Simulation summary

Task: estimate the r2SCAN result for tetragonal Sr5Ca (P4/mmm).
Answer: lattice constant a 4.823 Å, lattice constant c 13.82 Å, density 2.469 g/cm³, mean distance to the nearest neighbour 4.095 Å and shortest distance between two atoms 4.031 Å

Task: estimate the MACE-MPA-0 (machine-learned potential) result for a neutral Fe vacancy in Fe4Co4Ni5 (I4/m) (26-atom cell, from the pure elements).
Answer: defect formation energy 1.8 eV

Task: estimate the r2SCAN+rVV10 result for orthorhombic W6SeS3 (Amm2).
Answer: energy of formation 0.0 eV per atom

Q: What does MS0 give for hexagonal ZrAgAl (P63/mmc) (remark: doubtful: it includes the strain energy of another functional's geometry)?
A: The energy of formation is -0.4 eV per atom.

Q: What does r2SCAN give for monoclinic YScMn2CSi2 (Cm)?
A: The lattice constant a is 10.41 Å, the lattice constant b is 3.738 Å and the lattice constant c is 6.764 Å.

Task: estimate the mBEEF result for the tetragonal GdCuGa3 (100) surface (I4mm) (8.2 Å film).
Answer: net moment 1.5 μB per atom

Task: estimate the HSE06 result for cubic Ba6ZrO8 (Fm-3m).
Answer: calculated band gap 4.0 eV

Task: estimate the LDA result for the monoclinic Na6MgSn2 (010) surface (C2/m) (10.9 Å film) (remark: doubtful: it includes the strain energy of another functional's geometry).
Answer: surface energy 0.4 J/m²

Task: estimate the PBEsol result for the rhombohedral CaNiO3 (11-20) surface (R-3c) (8.0 Å film).
Answer: work function 6.1 eV

Task: estimate the PBEsol result for rhombohedral La2Cu2SO3 (R-3m).
Answer: calculated band gap 2.0 eV

Task: estimate the SG4 result for the (11-20) surface of BaCeN2 (P63/mmc) (9.1 Å film) (remark: doubtful: it includes the strain energy of another functional's geometry).
Answer: surface energy 0.8 J/m²

Task: estimate the r2SCAN result for a Te substitutional on Sb (site 4 of 4) in monoclinic In3Al3As2Sb4 (Cm) (6.25% Te).
Answer: lattice constant a 19.19 Å, lattice constant b 4.388 Å, lattice constant c 8.811 Å, mean distance from the doped site to its 4 nearest neighbours 2.833 Å and change in volume per atom 0.513 %

Task: estimate the PET-OMat-S (machine-learned potential) result for the trigonal ZrNb2CN2 (10-10) surface (P-3m1) (5.5 Å film).
Answer: surface energy 2.2 J/m²

Task: estimate the r2SCAN result for Pd5Se4 (P21/c).
Answer: density of states within about 0.4 eV of the Fermi level 0.435 states/eV per atom

Task: estimate the vdW-DF result for a neutral missing Ga atom (site 4 of 5) in monoclinic Ga7AlAs2Sb6 (Cm) (32-atom cell, from the pure elements) (remark: doubtful: it includes the strain energy of another functional's geometry).
Answer: defect formation energy 1.1 eV

Task: estimate the r2SCAN result for hexagonal ZrPtAl (P-62c).
Answer: lattice constant a 7.053 Å and lattice constant c 7.409 Å

Q: What does SevenNet-0 (machine-learned potential) give for tetragonal ScTi2Co3 (P4/mmm)?
A: The bulk modulus is 142 GPa.

Task: estimate the HSE06 result for a neutral O vacancy (site 3 of 12) in RbHSeO4 (P1) (42-atom cell) (remark: doubtful: the result may have an error that comes from the set-up or the analysis).
Answer: mean outward shift of the defect site's first shell of neighbours 0.169 Å

Q: What does r2SCAN+D3(BJ) give for InGa3TeSe2S (Pm)?
A: The bulk modulus is 29 GPa.

Task: estimate the HSE06 result for the orthorhombic PbTe2 (100) surface (Pnnm) (9.2 Å film).
Answer: work function 4.5 eV

Q: What does HSEsol give for the hexagonal Zr2VCo3 (10-10) surface (P63/mmc) (8.7 Å film)?
A: The density of states within about 0.2 eV of the Fermi level is 0.655 states/eV per atom.

Q: What does CHGNet 0.3.0+D3(BJ) (machine-learned potential) give for a freestanding sheet of FeOCl-type zirconium nitride chloride (1 layer)?
A: The cleavage energy is 0.2 J/m².

Task: estimate the MACE-MPA-0 (machine-learned potential) result for monoclinic Sn5Ge4Si (Cm).
Answer: energy of formation 0.1 eV per atom

Q: What does r2SCAN give for orthorhombic BaPbTi2O6 (Pmm2)?
A: The volume is 13 Å³ per atom.